Computed values

formula; space group; system; functional; remark; result
La₃MnGa₃Ge₂ (lanthanum manganese gallium germanide); No. 189; (101̄0) facet, 18.7 Å film; MACE-MPA-0 (machine-learned potential); not the ground state; surface energy per unit area 0.81 J/m2
Sr-Ni-Cu compound SrNi₄Cu₈; No. 139; -; DFT (PBEsol); -; "electronic density of states near the Fermi level (within about 0.4 eV) 0.633 states/eV per atom; shear modulus (VRH average) 55.81 GPa; Hill Young's modulus EH 147.1 GPa; elastic modulus C11 246.0 GPa; elastic modulus C12 49.84 GPa; elastic modulus C13 91.90 GPa"
Al₂C (aluminum carbide); No. 164; -; DFT (LDA); -; electronic density of states near the Fermi level (within about 0.2 eV) 0.146 states/eV per atom
La-Rh-Co-Ga compound LaRh₂CoGa₄; No. 166; neutral rhodium self-interstitial (Rhᵢ), 32-atom cell, from the pure elements; hybrid DFT (HSE06); doubtful: it includes the strain energy of another functional's geometry; formation energy E_f 0.34 eV
La₂MnCo₃As₄ (lanthanum manganese cobalt arsenide); No. 115; substitutional phosphorus impurity at the arsenic site (PAs) (site 2 of 3), 1 in 16; DFT (PBEsol); not the ground state; ΔE_sub -0.65 eV
Hf-Rh-Pd-Al compound Hf₃RhPd₂Al₃; -; (101̄0) slab, about 12 Å thick (on the ordered crystal's own axes), with Pt for the outermost Pd; hybrid DFT (HSE06); -; work function Φ 4.11 eV
Pb₃Sn₂Se₅ (lead tin selenide); -; (010) slab, about 9 Å thick ({100} on the underlying cubic axes); HSE12+SOC; -; calculated minimum direct band gap 0.415 eV
In5Te2SeS2; C2/m; neutral Se-on-Te antisite, 30-atom cell, from the pure elements; r²SCAN+SOC; -; formation energy E_f -0.44 eV
zinc-blende HgSe; No. 216; substitutional nickel impurity at the mercury site (NiHg), 1 in 16; MACE-MPA-0 (machine-learned potential); -; ΔE_sub 0.59 eV
Au-Cu-Sn compound AuCu₂Sn₃; No. 167; -; HISS; -; electronic density of states near the Fermi level (within about 0.4 eV) 0.276 states/eV per atom
RbHgBiBr₆ (rubidium mercury bismuth bromide); No. 149; -; DFT (r2SCAN); -; effective mass of electrons 0.84 m_e
MgBe₂S₃ (magnesium beryllium sulfide); No. 9; (010) facet, 16.4 Å film; WC; -; ionisation energy 6.19 eV
Ti₂Sn₂SSe₇; No. 1; neutral selenium vacancy (VSe) (site 2 of 5), 36-atom cell, from the pure elements; HSE06+D3(BJ); doubtful: it includes the strain energy of another functional's geometry; formation energy E_f 0.34 eV
Ag₄Hg₂Sn₂Se₃S₅; No. 1; -; DFT (PBEsol); -; ΔHf -0.22 eV/atom
V3SiC; Pnma; (001) surface, 16.7 Å film; rev-vdW-DF2; -; work function Φ 4.45 eV
In₂AlAs₃ (indium aluminum arsenide); No. 164; neutral aluminum-on-arsenic antisite defect (AlAs) (next to 6 In), 24-atom cell, from the pure elements; SevenNet-0 (machine-learned potential); doubtful; formation energy E_f 0.62 eV
Ti-Al compound TiAl₃; No. 139; substitutional platinum impurity at the aluminum site (PtAl) (site 4 of 5), 8.33% Pt; DFT (r2SCAN); -; electronic density of states near the Fermi level (within about 0.4 eV) 0.485 states/eV per atom
Y-Sc-Pt compound YScPt; No. 189; (101̄0) facet, 12.2 Å film; r²SCAN+SOC; -; electronic density of states near the Fermi level (within about 0.2 eV) 1.044 states/eV per atom
In₄Al₄As₃Sb₅; No. 42; neutral aluminum vacancy (VAl) (next to 2 As and 2 Sb), 32-atom cell; hybrid DFT (HSE06); -; "calculated largest gap near EF 0.654 eV; calculated ε(lowest unoccupied) − ε(highest occupied) 0.000 eV"
Zr₂SSeTe₂; No. 6; 2D slab, 3 layers; DFT (LDA); -; electronic density of states near the Fermi level (within about 0.2 eV) 0.194 states/eV per atom
CdZnO₂ (cadmium zinc oxide); No. 33; -; r²SCAN+rVV10; -; mean atomic volume 13.7 Å3/atom
La-Cu-Ga compound LaCu₄Ga; No. 216; substitutional gold impurity at the copper site (AuCu), 1 in 16; DFT (LDA); doubtful: it includes the strain energy of another functional's geometry; ΔE_sub -0.47 eV
W₂TiMoSi₄ (tungsten titanium molybdenum silicide); No. 25; substitutional zirconium impurity at the tungsten site (ZrW) (site 3 of 4), 1 in 8; r²SCAN+SOC; -; electronic density of states near the Fermi level (within about 0.4 eV) 0.452 states/eV per atom
BiMoN₃ (bismuth molybdenum nitride); No. 15; -; DFT (LDA); -; directional harmonic mean hole mass ⟨1/mh*⟩⁻¹ 0.441 m_e